## MoCoIrGe [F-43m]
RPA@PBEsol results
remark: doubtful: it includes the strain energy of another functional's geometry
E_f: -0.04 eV per atom

## KCd₂Mg₂As₃ [R3̄m, #166]
vdW-DF-cx results
E_f: -0.44 eV per atom

## MoWRh2Co4 [Amm2]
PBEsol results
E_f: -0.13 eV per atom

## Ti4GaAlN2 [P-6m2]
RPA@PBEsol results
remark: doubtful: it includes the strain energy of another functional's geometry
E_f: -1.19 eV per atom

## In₂Al₅As₆Sb [R3m, #160]
PBEsol results
E_f: -0.29 eV per atom

## Y3IrZn2 [P4/mmm]
r2SCAN results
E_f: -0.59 eV per atom

## SnGe₄SiN₈ [I4̄, #82]
LDA results
remark: doubtful: it includes the strain energy of another functional's geometry
E_f: -0.39 eV per atom

## AgZn₂AlSe₄ [Pm, #6]
PET-OMat-S (machine-learned potential) results
E_f: -0.62 eV per atom

## HfRh₆Ga [P4/mmm, #123]
r2SCAN results
E_f: -0.55 eV per atom

## AuRhO₂ [R3̄m, #166]
r2SCAN results
remark: doubtful: two programs disagree under PBEsol
E_f: -0.69 eV per atom

## Zn₂HgTe₃ [P1, #1]
PBEsol results
E_f: -0.20 eV per atom

## MnFeCoNi₅ [Amm2, #38]
PBEsol results
E_f: -0.06 eV per atom